YPt in Cmcm was studied in r2SCAN meta-GGA, where its total magnetic moment per atom equals 0.00 μ_B/atom.